We ran r2SCAN on r2SCAN+rVV10 geometries on a surface Hf atom (bonded to 4 O and 2 F, and to O of the adsorbate; 1.1 Å below the adsorbate-free surface's top heavy atom) beside intact adsorbed CO2 on F-terminated monoclinic HfO2(001) (7.6 bridging F/nm²) (areal coverage of 0.95 per square nanometer) (remark: one of several forms of this termination; the surface is metastable, as it has a lower form) and found that its Bader charge of Hf (ground state) is 2.66 e and its Bader charge of Hf (with the core hole, counting its charge) is 2.84 e.